| Formula | Symmetry | Case | Theory | Result |
|---|---|---|---|---|
| Ga3Al2N4P | #8 | neutral aluminum antisite on the gallium site (Al_Ga) (site 1 of 3), 30-site supercell | HSE06 | mean outward NN displacement Δr around the defect -0.050 Å; greatest distance moved by any host atom 0.052 Å |
| Ag5Al7 | #6 | cadmium substituting for silver (Cd_Ag) (site 1 of 4), 1 in every 10 substituted | HSE06 | DOS within ~0.4 eV of E_F 0.258 states/eV per atom |
| MgPb4S4Se | #44 | - | PBEsol | V/N 24.8 Å³ per atom |
| HfTa2WC4 | #8 | - | PET-OMat-S (machine-learned potential) | elastic Debye temperature θ_D 523.2 K |
| calcium titanate-type MgAl2O4 | - | selenium substituting for aluminum (Se_Al), 1 in every 12 substituted | DSH | calculated largest eigenvalue gap in the neighborhood of the Fermi level 4.207 eV; calculated highest occupied to lowest unoccupied eigenvalue gap 4.207 eV; net μ_spin per cell 1 μB; largest local spin magnetic moment μ_spin 0.333 μB |
| Ti3CuAl2 | P2/m | (001) surface, 20.5 Å film | MACE-MPA-0 (machine-learned potential) | E_surf 1.58 J m-2 |
| Y2PdGe2 | #127 | - | r2SCAN | heat of formation -0.97 eV/atom |
| Pt3Ag | #187 | neutral carbon interstitial defect (C_i), 36-site supercell | N12 | DOS within ~0.4 eV of E_F 1.008 states/eV per atom |